Computed values

tetragonal MgInGaTe4 (I-4) by r2SCAN with spin–orbit coupling → intrinsic σ/τ along the a axis at 900 K 0.00079 ×10¹⁸ per Ω m s, ratio of c-axis electrical conductivity to relaxation time at 900 K without doping 0.00058 ×10¹⁸ per Ω m s
tetragonal CdIn2GeAs4 (I-42m) by HSE06 with spin–orbit coupling → intrinsic electrical conductivity divided by the relaxation time at room temperature 0.00015 ×10¹⁸ per Ω m s, intrinsic electrical conductivity divided by the relaxation time at 600 K 0.034 ×10¹⁸ per Ω m s, intrinsic electrical conductivity divided by the relaxation time at 900 K 0.26 ×10¹⁸ per Ω m s
monoclinic Ca4Te2SeS (P2/m) by r2SCAN with spin–orbit coupling → intrinsic electrical conductivity divided by the relaxation time at 900 K 0.00039 ×10¹⁸ per Ω m s
orthorhombic LiBaGe2 (Pnma) by HSE06 with spin–orbit coupling → intrinsic σ/τ along the a axis at room temperature 300 ×10¹⁸ per Ω m s, intrinsic σ/τ along the a axis at 600 K 290 ×10¹⁸ per Ω m s, intrinsic σ/τ along the a axis at 900 K 290 ×10¹⁸ per Ω m s, undoped electrical conductivity over relaxation time along the b axis at room temperature 260 ×10¹⁸ per Ω m s, undoped electrical conductivity over relaxation time along the b axis at 600 K 260 ×10¹⁸ per Ω m s, undoped electrical conductivity over relaxation time along the b axis at 900 K 260 ×10¹⁸ per Ω m s